Simulation summary

β-ZrF<sub>4</sub>(100) with one ZrF<sub>4</sub> adunit, added Zr atom (originally bonded to 6 F) carrying 2 CO, lateral cell area of 1.54 nm² | r2SCAN+rVV10 | Bader net atomic charge (NAC) of Zr 2.82 e | total ligand charge by Bader partitioning 0.13 e | outward displacement of the Zr atom -0.05 angstrom | shortest Zr–surface bond length 1.97 angstrom | number of bonds still linking the Zr atom to the surface 4